C15 Ir2Nd
functional: DFT (LDA)
density of states within about 0.4 eV of the Fermi level: 3.053 states/eV per atom
spin polarisation near the Fermi level: 80.69 %
largest spin moment on one atom: 3.113 μB

Cu4Zr6TiSc (I4mm), +2.4% biaxial strain in the (001) plane, other dimensions held
functional: DFT-HSE06
density of states within about 0.4 eV of the Fermi level: 0.505 states/eV per atom
energy relative to the unstrained cell: 15.47 meV/atom
mean in-plane stress, positive in tension: 5.163 GPa